DFT results

Task: estimate the ωB97X-D3(BJ) result for gaseous AlCl2(hmds)⁻ (doublet, anion of: (bis(trimethylsilyl)amido)dichloroaluminium).
Answer: Hirshfeld charge of the aluminum atom 0.22 e, Hirshfeld charge on each Cl atom -0.32 e, ligand charge (Hirshfeld), bis(trimethylsilyl)amide -0.55 e, Hirshfeld ρ$_{s}$(Al) 0.68, Hirshfeld spin population on each Cl atom 0.08 and Hirshfeld spin population on the bis(trimethylsilyl)amido ligand 0.17